Computed values

At the DFT (PBEsol) level, La₄InSbSe₂ in P2/m shows a ⟨d⟩ from the In site to its 6 NNs of 3.202 Å.
At the HSE06 hybrid DFT level, Ag2AlInO4 in P2/m shows a ⟨d⟩ from the In site to its 6 NNs of 2.150 Å.
At the r2SCAN meta-GGA level, Sc₄InSeS₂ in P2/m shows a ⟨d⟩ from the In site to its 6 NNs of 2.835 Å.
According to DFT (PBEsol), In₂S₃ in P2₁/m has a ⟨d⟩ from the In site to its 6 NNs of 2.666 Å.
According to r2SCAN meta-GGA, In₃S₄ in C2/m has a ⟨d⟩ from the In site to its 6 NNs of 2.691 Å.
At the rVV10 level, InSbSe₄ in C2/m shows a ⟨d⟩ from the In site to its 6 NNs of 2.822 Å.
According to r2SCAN meta-GGA, ordered Sc₀.₅In₀.₅N in Cm has a ⟨d⟩ from the In site to its 6 NNs of 2.313 Å.
At the r2SCAN meta-GGA level, In3Bi6SbAs2 in C2/m shows a ⟨d⟩ from the In site to its 6 NNs of 3.150 Å.
At the r2SCAN meta-GGA level, YSc₄InN₆ in P2/m shows a ⟨d⟩ from the In site to its 6 NNs of 2.361 Å.
According to HSE06+D3, LuInCl₂Br₄ in C2 has a ⟨d⟩ from the In site to its 6 NNs of 2.640 Å.